First-principles data

Task: estimate the PBE result for a neutral Nb vacancy in a sheet of NbS2 (36-atom cell).
Answer: thickness d from the bottommost to the topmost atom 3.325 Å, average outward displacement of the defect's nearest neighbors 0.196 Å and largest atomic shift in the host crystal 0.198 Å

Q: What does r2SCAN give for the point defect Va_Ga^0 in a sheet of GaInSe2 (48-atom cell)?
A: The thickness d from the bottommost to the topmost atom is 4.059 Å, the average outward displacement of the defect's nearest neighbors is -0.264 Å and the largest atomic shift in the host crystal is 0.986 Å.

Task: estimate the PBE result for the point defect Fe_Mo in a sheet of MoSe2 (molybdenum diselenide) (8.33% Fe).
Answer: thickness d from the bottommost to the topmost atom 3.360 Å, doped-site bond distance d_avg, averaged over the 6 nearest neighbours 2.431 Å and relative change in area per atom -0.028 %

Task: estimate the PBE result for the point defect As_S in a sheet of GaTlSSe (11.1% As).
Answer: thickness d from the bottommost to the topmost atom 5.612 Å, doped-site bond distance d_avg, averaged over the 3 nearest neighbours 2.493 Å and relative change in area per atom -1.287 %

Q: What does PBEsol give for a neutral W vacancy in a sheet of ReMoW2S8 (36-atom cell)?
A: The thickness d from the bottommost to the topmost atom is 3.143 Å, the average outward displacement of the defect's nearest neighbors is 0.012 Å and the largest atomic shift in the host crystal is 0.182 Å.

Task: estimate the PBE result for the point defect Li_Ge (3-fold site) in a sheet of Ge2PBr (12.5% Li).
Answer: thickness d from the bottommost to the topmost atom 8.930 Å, doped-site bond distance d_avg, averaged over the 3 nearest neighbours 2.490 Å and relative change in area per atom -5.491 %

Q: What does PBE give for a neutral Se-on-Sb antisite (site 1 of 2) in a sheet of GeSb2SeTe3 (28-atom cell)?
A: The thickness d from the bottommost to the topmost atom is 10.92 Å, the average outward displacement of the defect's nearest neighbors is 0.093 Å and the largest atomic shift in the host crystal is 0.182 Å.

Task: estimate the PBEsol result for the point defect P_S in a sheet of MoSTe (14.3% P).
Answer: thickness d from the bottommost to the topmost atom 3.362 Å, doped-site bond distance d_avg, averaged over the 3 nearest neighbours 2.398 Å and relative change in area per atom 1.018 %